{"formula": "monoclinic HfO2", "sg": "P21/c", "case": "Sr on Hf's site, net spin 0 μB at charge 0 and 1 μB at charge -1, in a metastable form at charge -1", "xc": "HSE06", "remark": "one charge is never the lowest (negative U); from an extrapolated curve; such values missed their lab check", "relaxation energy (charge 0, from the geometry of charge -1) [eV]": 2.65}